TaWMo4P6 in Pmm2, -1.6% biaxial strain in the (010) plane by DFT-PBEsol => maximum first-shell bond length around phosphorus 2.478 Å, lattice strain Δd/d0 of the (010) planes 1.069 %
ordered Ge0.5Si0.5O2 in P21, at 8 GPa by GLLB-SC (remark: doubtful) => mh* (harmonic average over directions) 4.042 m_0